DFT results

r2SCAN meta-GGA run on c-silicon, N–Ni defect pair (N_{Si}–Ni_{i}) finished: pair binding energy (N_{Si}^1+ + Ni_{i}^0 → (N_{Si}–Ni_{i})^1+, energy cost of separating the pair) = 0.39 eV
PBE0 run on cubic calcium fluoride (CaF2) [Fm-3m], vacancy–H defect pair (v_{Ca}–H_{i}) finished: pair binding energy (v_{Ca}^1- + H_{i}^1+ → (v_{Ca}–H_{i})^0, energy cost of separating the pair) = 1.82 eV, pair binding energy (v_{Ca}^2- + H_{i}^1+ → (v_{Ca}–H_{i})^1-, energy cost of separating the pair) = 2.17 eV
PBE0 run on monoclinic zirconia, Ca–Sr defect pair (Ca_{Zr}–Sr_{Zr}) (remark: the host may rearrange around Ca_Zr–Sr_Zr(0); the host may rearrange around Ca_Zr(0); the host may rearrange around Sr_Zr(0)) finished: pair binding energy (Ca_{Zr}^0 + Sr_{Zr}^0 → (Ca_{Zr}–Sr_{Zr})^0, energy cost of separating the pair) = 1.28 eV
HSE06 hybrid DFT run on zinc-blende indium phosphide [F-43m], Mg–Si defect pair (Mg_{In}–Si_{In}) finished: pair binding energy (Mg_{In}^1- + Si_{In}^1+ → (Mg_{In}–Si_{In})^0, energy cost of separating the pair) = 0.32 eV